## otherwise clean Ge(001)-2×1, reaction SiHCl2* → SiCl2* + H* (decomposition of an adsorbed fragment; the group's H moves to a surface Ge atom that is two bonds from its site, and its Si atom bonds to a surface Ge atom that is two bonds from its site) at the two atoms of one dimer (Ge-SiHCl2 and Ge-H), 2.56 nm² cell
r²SCAN+rVV10 results
remark: a state with two lone dangling bonds may have a lower, spin-polarized form
d(H-Ge) of the new bond, product: 1.54 Å
d(Si-Ge) of the new bond, product: 2.46 Å